* ordered In0.25Ga0.5Al0.25P in I-4, No. 82: SCAN (remark: doubtful) CBM effective mass 0.35 m₀
* NaMg4PAs2 in P4/mmm, No. 123: HSE06 CBM effective mass 0.38 m₀
* Sr2TeCl2 in P-3m1, on the lattice of Ca2TeCl2: r2SCAN+rVV10 CBM effective mass 0.47 m₀
* Sc2Ga4AlInO12 in C2, -1% uniaxial strain along [100]: r2SCAN CBM effective mass 0.36 m₀
* SbCl5 in P21/c, No. 14, pressure: 2 GPa: HSE06+D3(BJ) (remark: doubtful: the result may have an error that comes from the set-up or the analysis) CBM effective mass 1.59 m₀
* C4Cl4S3 in P-1: LDA CBM effective mass 2.00 m₀
* ScGaInYN4 in Pm, No. 6: PBEsol CBM effective mass 0.34 m₀
* TiMnO4 in P21/c, No. 14, (001) in-plane biaxial strain of -2%: r2SCAN CBM effective mass 0.63 m₀
* ordered Sc0.6In0.2Al0.2N in R3m, No. 160: r2SCAN CBM effective mass 0.50 m₀
* Li2SnF6 in R3, No. 146: r2SCAN CBM effective mass 0.86 m₀
* NaAu3HfTe4 in P-43m, No. 215, (001) in-plane biaxial strain of +3.6%: TPSS CBM effective mass 0.13 m₀
* Ag2SiO3 in P212121, No. 19, (001) in-plane biaxial strain of +0.75%: r2SCAN CBM effective mass 0.51 m₀